PBEsol ΔSCF on r2SCAN+rVV10 geometries run on hydroxylated wurtzite ZnO(0001), with 5.6 bridging OH per nm², surface O atom (bonded to 2 H and Zn; donating 2 H bonds to O; 0.6 Å above the adsorbate-free surface's top heavy atom) beside reacted HCOOH (split into OH (on Zn) and CHO (on O and Zn)), coverage 0.92 per nm² (remark: the slab has an unscreened polarization field; the slab's own field lowers the top's lines by roughly 0.2 eV against the substrate's; other products may be lower) finished: O 1s core ionization energy (relative to the vacuum level of the surface with no adsorbate, calibrated using one experimental peak) = 536.20 eV, oxygen 1s core-electron binding energy shift (ΔCEBE) from the same level in the substrate = 2.67 eV
HSE06 ΔSCF on r2SCAN+rVV10 geometries run on hydroxylated (001) surface of anatase TiO2 with 4.7 terminal OH groups per nm², surface O atom (bonded to H and Ti, and to Ti of the adsorbate; 0.3 Å above the adsorbate-free surface's top heavy atom) beside the adsorbed product of the step O-H* + TiI4 → O-TiI3* + HI, coverage 0.78 per nm² (remark: its lab check passed, but had no case like this; the real surface's full reconstruction is left out; the product may have lower forms) finished: O 1s core ionization energy (relative to the vacuum level of the surface with no adsorbate, calibrated using one experimental peak) = 537.28 eV, oxygen 1s core-electron binding energy shift (ΔCEBE) from the same level in the substrate = 1.52 eV
HSE06 ΔSCF on r2SCAN+rVV10 geometries run on Si0.5Ge0.5(100), with OH on each dimer's Si and H on its Ge, on alternate sides of the row, surface O atom (bonded to H and Si, and to Hf of the adsorbate; level with the adsorbate-free surface's top heavy atom) beside intact adsorbed HfCl4, coverage 0.82 per nm² (remark: its lab check passed, but had no case like this; one random arrangement of the alloy) finished: O 1s core ionization energy (relative to the vacuum level of the surface with no adsorbate, calibrated using one experimental peak) = 537.62 eV
r2SCAN ΔSCF on r2SCAN+rVV10 geometries run on hydroxylated (001) surface of monoclinic HfO2 with 7.6 bridging OH groups per nm², surface O atom (bonded to 2 Hf, and to Al of the adsorbate; 0.2 Å below the adsorbate-free surface's top heavy atom) beside the adsorbed product of the step O-H* + AlCl3 → O-AlCl2* + HCl, coverage 0.95 per nm² (remark: its lab check passed, but had no case like this; the product may have lower forms) finished: O 1s core ionization energy (relative to the vacuum level of the surface with no adsorbate, calibrated using one experimental peak) = 535.77 eV, oxygen 1s core-electron binding energy shift (ΔCEBE) from the same level in the substrate = 0.47 eV, initial-state O 1s chemical shift referenced to the substrate signal = 0.03 eV, relaxation contribution to the O 1s chemical shift with respect to the substrate peak = 0.44 eV
PBEsol ΔSCF on r2SCAN+rVV10 geometries run on (101) surface of α-cristobalite SiO2 with a single-silanol density of 4.9 nm⁻², surface O atom (bonded to H and Si, and to Al of the adsorbate; 0.1 Å below the adsorbate-free surface's top heavy atom) beside the adsorbed product of the step O-AlEt2* + O3 → O-AlEt(CH2CH2-OOOH)* (earlier: AlEt3 monomer binds at O-H and loses Et as C2H6), coverage 0.61 per nm² (remark: its lab check passed, but had no case like this; the product may have lower forms) finished: O 1s core ionization energy (relative to the vacuum level of the surface with no adsorbate, calibrated using one experimental peak) = 539.69 eV, oxygen 1s core-electron binding energy shift (ΔCEBE) from the same level in the substrate = 1.75 eV
HSE06 ΔSCF on r2SCAN+rVV10 geometries run on hydroxylated α-Al2O3(0001) (5.1 terminal OH/nm², 5.1 bridging OH/nm²), surface O atom (bonded to 2 H and Al; donating an H bond to O; 0.3 Å below the adsorbate-free surface's top heavy atom) beside intact adsorbed acetic acid, coverage 0.73 per nm² (remark: a bond of the surface opens) finished: O 1s core ionization energy (relative to the vacuum level of the surface with no adsorbate, calibrated using one experimental peak) = 539.61 eV, oxygen 1s core-electron binding energy shift (ΔCEBE) from the same level in the substrate = 3.12 eV
r2SCAN ΔSCF on r2SCAN+rVV10 geometries run on hydroxylated hexagonal La2O3(0001), with 10.0 OH per nm², surface O atom (bonded to O and 5 La; 3.5 Å below the adsorbate-free surface's top heavy atom) beside reacted ClF3 (split into ClF2 (on La) and F (on La)), coverage 0.83 per nm² (remark: its lab check passed, but had no case like this; one of several forms of this termination; the surface is metastable, as it has a lower form; other products may be lower; a little less sure, as it converged slowly) finished: O 1s core ionization energy (relative to the vacuum level of the surface with no adsorbate, calibrated using one experimental peak) = 535.14 eV
PBEsol ΔSCF on r2SCAN+rVV10 geometries run on ZrO2(-111) (monoclinic, clean surface), surface O atom (bonded to 3 Zr, and to Si of the adsorbate; 0.1 Å below the adsorbate-free surface's top heavy atom) beside intact adsorbed SiH2I2, coverage 0.75 per nm² (remark: its lab check passed, but had no case like this; partly dissociated, with a bond stretched by over 18%; at best metastable, as a reacted form is lower) finished: O 1s core ionization energy (relative to the vacuum level of the surface with no adsorbate, calibrated using one experimental peak) = 536.58 eV, oxygen 1s core-electron binding energy shift (ΔCEBE) from the same level in the substrate = 1.24 eV
r2SCAN ΔSCF on r2SCAN+rVV10 geometries run on pristine Pt(111), O atom (in CH2O; bonded to C, and to 2 Pt of the surface) of the adsorbed product of the step OMe* → H2C=O* + H* (earlier: OMe is adsorbed alone), coverage 0.94 per nm² (remark: the program warned about the relaxation's electronic state; the product may have lower forms) finished: EB(O 1s) (EF = 0, calibrated to one experimental line) = 530.24 eV
PBEsol ΔSCF on r2SCAN+rVV10 geometries run on a-Ta2O5 functionalized with OH at 4.7 groups/nm², surface O atom (bonded to H and Ta, and to Al of the adsorbate; 2.2 Å below the adsorbate-free surface's top heavy atom) beside the adsorbed product of the step O-H* + AlEt3 → O-AlEt2* + C2H6, coverage 0.79 per nm² (remark: its lab check passed, but had no case like this; one small patch, and a learned potential made the glass; the surface is metastable, as it has a lower form; the product may have lower forms) finished: O 1s core ionization energy (relative to the vacuum level of the surface with no adsorbate, calibrated using one experimental peak) = 536.51 eV, oxygen 1s core-electron binding energy shift (ΔCEBE) from the same level in the substrate = 1.17 eV
PBEsol ΔSCF on r2SCAN+rVV10 geometries run on (111)-oriented TiN with one NH on every N site of the next growth layer, O atom (in CO2; bonded to C; accepting 2 H bonds from N) of reacted CO2 (turned into CHNO2 (with NH from the slab, on Ti)), coverage 1.08 per nm² (remark: its lab check passed, but had no case like this; an idealized termination; other products may be lower) finished: EB(O 1s) (EF = 0, calibrated to one experimental line) = 530.97 eV
PBEsol ΔSCF on r2SCAN+rVV10 geometries run on AlN(10-10), with one OH on each top Al and one H on each top N, surface O atom (bonded to 2 H and Al; donating an H bond to Cl, donating an H bond to O; level with the adsorbate-free surface's top heavy atom) beside intact adsorbed AlCl3, coverage 1.08 per nm² (remark: its lab check passed, but had no case like this; the surface is metastable, as it has a lower form; a bond of the surface opens) finished: O 1s core ionization energy (relative to the vacuum level of the surface with no adsorbate, calibrated using one experimental peak) = 538.61 eV
r2SCAN ΔSCF on r2SCAN+rVV10 geometries run on amorphous Si2N2O with 1.7 NH2, 3.4 OH and 3.4 NH per nm², O atom (bonded to C, and to Si of the surface; accepting an H bond from O) of intact adsorbed acetone, coverage 0.85 per nm² (remark: its lab check passed, but had no case like this; one small patch, and a learned potential made the glass; the surface is metastable, as it has a lower form) finished: O 1s core ionization energy (relative to the vacuum level of the surface with no adsorbate, calibrated using one experimental peak) = 536.87 eV, oxygen 1s core-electron binding energy shift (ΔCEBE) from the same level in the substrate = 0.52 eV, initial-state O 1s chemical shift referenced to the substrate signal = 0.33 eV, relaxation contribution to the O 1s chemical shift with respect to the substrate peak = 0.19 eV
HSE06 ΔSCF on r2SCAN+rVV10 geometries run on clean bixbyite In2O3(111) surface, surface O atom (bonded to 2 In, and to Ti of the adsorbate; 0.1 Å below the adsorbate-free surface's top heavy atom) beside reacted TiCl4 (split into Cl3Ti (on In and O) and Cl (on In)), coverage 0.56 per nm² (remark: its lab check passed, but had no case like this; other products may be lower) finished: O 1s core ionization energy (relative to the vacuum level of the surface with no adsorbate, calibrated using one experimental peak) = 535.55 eV, oxygen 1s core-electron binding energy shift (ΔCEBE) from the same level in the substrate = 0.65 eV
LAK ΔSCF on r2SCAN geometries run on amorphous Al2O3 between W(110) electrodes with 6.2 more O per nm², O atom (bonded to 3 Al at 1.75 to 1.80 Å; 2.4 Å from the defect's centre; 3.4 Å into the amorphous Al2O3 from the electrode's outer plane) at F on O's site (1.8 Å into the amorphous Al2O3 from the electrode's outer plane) in a stack (remark: atoms' shifts narrowly missed their lab check; one small model of the interface; the stack has a lower, rebuilt form; includes a wider rearrangement of the stack; atoms move off their sites; the oxide's binding energies are probably too high) finished: O 1s core-electron binding energy (CEBE) from the Fermi level, with one-line calibration to experiment = 531.61 eV
r2SCAN ΔSCF on r2SCAN+rVV10 geometries run on bare W(110), O atom (bonded to C) of intact adsorbed tricarbonyl(1,3-cyclohexadiene)ruthenium, coverage 0.88 per nm² (remark: its lab check passed, but had no case like this; partly dissociated, with a bond stretched by over 18%; a charge-transfer final state, so the main line may lie higher) finished: EB(O 1s) (EF = 0, calibrated to one experimental line) = 532.55 eV
HSE06 ΔSCF on r2SCAN+rVV10 geometries run on amorphous InGaZnO4 with 6.9 OH per nm², surface O atom (bonded to Ga and In, and to Sn of the adsorbate; 0.4 Å below the adsorbate-free surface's top heavy atom) beside the adsorbed product of the step O-SnMe(NMe2)2* + H2O → O-SnMe(NMe2)(OH)* + HNMe2 (earlier: SnMe(NMe2)3 binds at O-H and loses NMe2 as HNMe2), coverage 0.86 per nm² (remark: its lab check passed, but had no case like this; one small patch, and a learned potential made the glass; the surface is metastable, as it has a lower form; the product may have lower forms) finished: O 1s core ionization energy (relative to the vacuum level of the surface with no adsorbate, calibrated using one experimental peak) = 535.06 eV, oxygen 1s core-electron binding energy shift (ΔCEBE) from the same level in the substrate = 0.52 eV
r2SCAN ΔSCF on r2SCAN+rVV10 geometries run on pristine Al(111), O atom (bonded to C and Si; O-C 1.44 Å, O-Si 1.61 Å; one of 2 alike) of intact adsorbed Si(OEt)4, coverage 0.91 per nm² (remark: its lab check passed, but had no case like this; the hole is probably overscreened in this small cell) finished: EB(O 1s) (EF = 0, calibrated to one experimental line) = 533.62 eV
r2SCAN ΔSCF on r2SCAN+rVV10 geometries run on (010)-oriented β-Ga2O3 with a hydroxylated surface (terminal OH: 5.8 × 10¹⁴ cm⁻², bridging OH: 5.8 × 10¹⁴ cm⁻²), O atom (in C9H21O3Ti; bonded to C and Ti; accepting an H bond from O; one of 3 alike) of the adsorbed product of the step O-H* + Ti(OiPr)4 → O-Ti(OiPr)3* + iPrOH, coverage 0.73 per nm² (remark: its lab check passed, but had no case like this; the product may have lower forms) finished: O 1s core ionization energy (relative to the vacuum level of the surface with no adsorbate, calibrated using one experimental peak) = 536.40 eV, oxygen 1s core-electron binding energy shift (ΔCEBE) from the same level in the substrate = 0.67 eV, initial-state O 1s chemical shift referenced to the substrate signal = 0.65 eV, relaxation contribution to the O 1s chemical shift with respect to the substrate peak = 0.02 eV
r2SCAN ΔSCF on r2SCAN+rVV10 geometries run on OH-terminated bixbyite Y2O3(111) with a bridging OH density of 3.1 nm⁻², O atom (in C2H3O2; bonded to C, and to 2 Y of the surface) of reacted acetic acid (split into C2H3O2 (on Y) and H (on O)), coverage 0.52 per nm² (remark: its lab check passed, but had no case like this; other products may be lower) finished: O 1s core ionization energy (relative to the vacuum level of the surface with no adsorbate, calibrated using one experimental peak) = 535.88 eV, oxygen 1s core-electron binding energy shift (ΔCEBE) from the same level in the substrate = 2.99 eV, initial-state O 1s chemical shift referenced to the substrate signal = 1.78 eV, relaxation contribution to the O 1s chemical shift with respect to the substrate peak = 1.21 eV
RPBE ΔSCF on r2SCAN+rVV10 geometries run on pristine Mo(110), O atom (bonded to C, and to 2 Mo of the surface) of intact adsorbed COS, coverage 0.89 per nm² (remark: its lab check passed, but had no case like this; partly dissociated, with a bond stretched by over 18%; at best metastable, as a reacted form is lower) finished: EB(O 1s) (EF = 0, calibrated to one experimental line) = 531.23 eV
LAK ΔSCF on r2SCAN geometries run on o-Hf0.5Zr0.5O2 layer with TiN(111) contacts on both sides and a surplus of 5.6 O atoms per nm², O atom (bonded to 1 Al at 1.78 Å, 1 Hf at 2.10 Å and 1 Zr at 2.22 Å; bonded to the added Al; 3.7 Å into the orthorhombic Hf0.5Zr0.5O2 from the electrode's outer plane that the polarization points away from) at Al on Zr's site (3.1 Å into the orthorhombic Hf0.5Zr0.5O2 from the electrode's outer plane that the polarization points away from) in a stack (remark: atoms' shifts narrowly missed their lab check; one small model of the interface; the oxide has a head-to-head domain wall; the oxide's binding energies are probably too high) finished: O 1s core-electron binding energy (CEBE) from the Fermi level, with one-line calibration to experiment = 531.46 eV
PBEsol ΔSCF on r2SCAN geometries run on monoclinic HfO2(010) between TiN(001) electrodes, O atom (bonded to 1 Mg at 1.92 Å, 1 Hf at 1.95 Å and 1 Ti at 1.96 Å; bonded to the added Mg; 2.0 Å into the monoclinic HfO2(010) from the electrode's outer plane) at Mg on Hf's site (3.2 Å into the monoclinic HfO2(010) from the electrode's outer plane) in a stack (remark: atoms' shifts narrowly missed their lab check; one small model of the interface; the stack has a lower, rebuilt form; the oxide's binding energies are probably too high) finished: O 1s core-electron binding energy (CEBE) from the Fermi level, with one-line calibration to experiment = 530.28 eV
RPBE ΔSCF on r2SCAN+rVV10 geometries run on bare Ta(110), O atom (in CO; bonded to C, and to 2 Ta of the surface) of the adsorbed product of the step W(CO)5* → W(CO)4* + CO* (earlier: W(CO)6 dissociates at its bond to CO), coverage 0.81 per nm² (remark: its lab check passed, but had no case like this; the product may have lower forms) finished: EB(O 1s) (EF = 0, calibrated to one experimental line) = 531.55 eV